Task: estimate the DFT-HSE06 result for interstitial H near the interface of nitrided SiO2 on 4H-SiC(11-20) (1.5 Å inside a-SiO<sub>2</sub> from interface 2, coordinated by 1 N (q = +1) or 1 Si (q = -1)) (remark: one site in one model; one charge is only metastable; the defect moves or rebonds away from this site; its depth differs with its charge; this method missed its lab check; includes rebonding).
Answer: E<sub>opt</sub>(0 → +1) above E<sub>V</sub> of 4H-SiC 0.78 eV, E<sub>relax</sub> after vertical transition (0 → +1) 2.76 eV and mass-weighted structural difference between the equilibrium geometries in charge states +1 and 0 2.7 amu^½ Å